Simulation summary

Sr3Pd2Au2Ge4 (Immm) | r2SCAN | formation enthalpy -0.7 eV per atom
Sc4Pt5Ag (P4/mmm) | r2SCAN | CIE L* 72 | a* value 1 | CIELAB b* 5 | CIE 1976 a,b chroma 5
Y5SiSe4 (I4/m) | r2SCAN | interband ε2 at 0.5 eV 14 | interband ε2 at 0.75 eV 5.8 | interband ε2 at 1 eV 3.5 | interband ε2 at 1.25 eV 2.2 | interband ε2 at 1.5 eV 1.6 | interband ε2 at 2 eV 3.3
RuInSn2 (Cmcm) | r2SCAN | free-carrier plasma energy without interband screening 3.26 eV | unscreened plasma energy (minimum over polarisation directions) 2.35 eV | position of the lowest plasmon resonance 14.70 eV | solar absorptance of an opaque sample 48 % | T_vis of a 10 nm film 18 % | spectral width of the hyperbolic regime 0.00 eV
KEuGe2O6 (C2/c) | r2SCAN | n(Ge 4s) per atom summed over filled states 0.6 | occupied Ge 4s band centre relative to the VBM -7.25 eV | n(Ge 4p) per atom summed over filled states 1.0 | occupied Ge 4p band centre relative to the VBM -4.14 eV | n(O 2p) per atom summed over filled states 5.0 | occupied O 2p band centre relative to the VBM -2.40 eV
Mg(H2SO4)2(HSO4)2 (P21/c) | r2SCAN+rVV10 | distance to the convex hull 0.0 meV per atom | E_coh 4.19 eV per atom | density 2.41 g cm⁻³
Ag2PbInF8 (P-1) | r2SCAN | magnitude of e²qQ/h at the In site 222 MHz | highest NQR transition frequency for In 36.9 MHz
Ba3Cr2O7 (P-1) | r2SCAN+U | formation enthalpy -2.6 eV per atom
YBiGeO5 (Pbca) | r2SCAN shifted to the HSE06 gap + SOC | threshold energy for direct absorption of 1 per micrometer 4.67 eV | calculated onset–gap separation (E_onset − E_gap) 0.14 eV | threshold energy for direct absorption of 10 per micrometer 4.82 eV | direct contribution to the absorption coefficient at 589 nm 0.00 per μm | ideal PCE at 0.5 μm absorber thickness (direct transitions only) 0.0 %
Ni2FeTaO6 (R3) | r2SCAN+U shifted to the HSE06 gap | n(E ⊥ c) at 589 nm 2.30 | refractive index along the c axis at 589 nm 2.24
Mg6GaBi (Amm2) | r2SCAN | resistivity–mean free path product along the worst axis 16.8 ×10⁻¹⁶ Ω m²
Ti (Cmcm) | r2SCAN | CIE L* 80 | a* value 2 | CIELAB b* 1 | CIE 1976 a,b chroma 2
CaZrSiO5 (C2/c) | r2SCAN | calculated direct gap Eg^dir 5.11 eV
Mn2FeGe (P4/mmm) | r2SCAN | elastic tensor component C11 161 GPa | elastic tensor component C12 73.1 GPa | elastic tensor component C13 90.2 GPa | elastic tensor component C33 142 GPa | elastic tensor component C44 98.0 GPa | elastic tensor component C66 73.2 GPa
K5NaI6 (C2/m) | r2SCAN+rVV10 | distance to the convex hull 8 meV per atom | E_coh 2.85 eV per atom | density 3.29 g cm⁻³ | formation enthalpy with spin-orbit coupling -1.634 eV per atom
SrTa4S8 (C2/m) | r2SCAN | magnetic moment 0.0 μ_B/atom